Calculations on CdHg2SeTe2 (space group Cmc21) with DFT (PBEsol) yield a lowest zone-centre optic mode frequency (negative when imaginary) of 20.40 cm-1. With DFT (r2SCAN), we obtain for Mo3PtS4Te4 (space group R3m) an average volume per atom of 22.8 A^3/atom. With hybrid DFT (HSE06), we obtain for Ge substituting for Si (site 4 of 4) in PtSi4P4 (space group P1) (1 in 16) (remark: doubtful: the cell isn't fully relaxed) a theoretical maximum gap around the Fermi energy of 0.389 eV and a theoretical gap between the highest occupied and lowest unoccupied levels of 0.389 eV. With DFT (PBEsol), we obtain for the (110) surface of TiRh4Al5 (space group P4/mmm) (6.3 Å film) a work function Φ of 4.68 eV.